Calculated properties

compound	space group	case	theory	remark	result
Fe₃CoPt₄(1 1 0) surface	P4/mmm, tetragonal	7.6 Å thick film	DFT-PBEsol	-	WF 5.10 eV
HfAsP	P4/nmm, tetragonal	substitutional Sc impurity at the Hf site (Sc_Hf), substituted fraction x = 1/8	DFT-PBEsol	doubtful	substitutional energy -0.08 eV